DFT results

Crystal & Space group & Functional & Average on-site plus induced spin moment μ$_s$ per Ti [Bohr magnetons] \\
\hline
intermetallic Sc$_3$TiZn$_4$ & P4/mmm & r²SCAN & 1.22 \\